Within HISS, ZnCdSn₂P₂As₂ (space group C2) is found to have an orientationally averaged effective hole mass (harmonic average) of 0.183 m_0 and an E_mix (ref. CdSnPAs and ZnSnPAs, both I212121) of 6.745 meV per atom. Within optB88-vdW, Zn₂SCl₂ (space group P-3m1) is found to have an orientationally averaged effective hole mass (harmonic average) of 0.622 m_0, a G_VRH of 18.43 GPa, a modulus of elasticity (Hill average) of 48.20 GPa, an elastic stiffness c11 of 102.9 GPa and an elastic stiffness c12 of 36.93 GPa. Within DFT (r2SCAN), K₂ThSnSeS₃ (space group Pm) (remark: doubtful) is found to have an orientationally averaged effective hole mass (harmonic average) of 0.610 m_0. Within r2SCAN+D3(BJ), In₂Te₂BrI (space group Cm) is found to have an orientationally averaged effective hole mass (harmonic average) of 0.483 m_0.